First-principles data

## LuPtSn (space group P31m), neutral Lu vacancy (V(Lu)), simulation box of 27 atoms
r2SCAN results
N(E) within ~0.4 eV of EF: 0.424 states/eV per atom